Computed values

| crystal | space group | experiment | method | ΔH_f [eV per atom] |
|---|---|---|---|---|
| Y2Pd3PtIn2 | P3m1, #156 | - | DFT (r2SCAN) | -0.94 |
| Gd2O2BrCl | P4mm | - | r²SCAN+rVV10 | -3.33 |
| La6CoSn2 | Fm-3m, #225 | - | DFT (r2SCAN) | -0.52 |
| Zr5AuZn4 | P4/mmm, #123 | - | DFT (r2SCAN) | -0.35 |
| Mg3Cu4Zn2 | C2/m | - | DFT (r2SCAN) | -0.18 |
| C11H7NO6 | P-1, #2 | - | r²SCAN+rVV10 | -0.31 |
| NbW3 | Immm, #71 | - | DFT (r2SCAN) | -0.05 |
| CaCuTeF | P4/nmm, #129 | - | DFT (r2SCAN) | -2.05 |
| Ba2MnBr6 | P21/c, #14 | - | r²SCAN+U+rVV10 | -2.12 |
| cubic Laves phase TaBe2 | - | - | DFT (r2SCAN) | -0.22 |
| BaScGe | P4/nmm | - | DFT (r2SCAN) | -0.71 |
| Ba6Ge2NF | P21/c, #14 | - | r²SCAN+rVV10 | -1.24 |
| CaRhIr | Imma, #74 | - | DFT (r2SCAN) | -0.49 |
| CsBaNbSe4 | P21/m, #11 | - | r²SCAN+rVV10 | -1.55 |
| Pt2GeSi2 | P21/m | - | DFT (r2SCAN) | -0.45 |
| Rb3PaO4 | P2/c, #13 | - | DFT (r2SCAN) | -2.62 |
| Mn2FePt8 | C2/m, #12 | - | DFT (r2SCAN) | -0.39 |
| Mg2CrTa2O8 | P-1 | - | r²SCAN+U | -2.97 |
| Sr2NiAs2 | C2/m, #12 | - | DFT (r2SCAN) | -1.01 |
| gamma-In2S3 | P-3m1 | In2S3 (I41/amd): formation enthalpy -355.8 kJ/mol (298 K) | r²SCAN+rVV10 | -0.74 |
| TaRuSi | Ima2 | - | DFT (r2SCAN) | -0.68 |
| Zr3AsSe3 | I4132 | - | DFT (r2SCAN) | -1.51 |
| Ca2Rh2Al | Immm, #71 | - | DFT (r2SCAN) | -0.67 |
| Li3CeTh2Se6 | C2/m, #12 | - | DFT (r2SCAN) | -1.76 |
| Sr2RhZn3 | Pmm2, #25 | - | DFT (r2SCAN) | -0.31 |
| C14H11KO4 | C2/c | - | r²SCAN+rVV10 | -0.39 |
| HfNi9Si2 | P4/mmm | - | DFT (r2SCAN) | -0.43 |
| Sc4Cu2ZnGa | R-3m | - | DFT (r2SCAN) | -0.41 |
| Fe5Pt4 | I4/mmm, #139 | - | DFT (r2SCAN) | -0.24 |
| La2Y3Sn4 | P21/c, #14 | - | DFT (r2SCAN) | -0.96 |
| ScMgRh4 | F-43m, #216 | - | DFT (r2SCAN) | -0.53 |
| Ba2EuPuO6 | P21/c, #14 | - | DFT (r2SCAN) | -3.18 |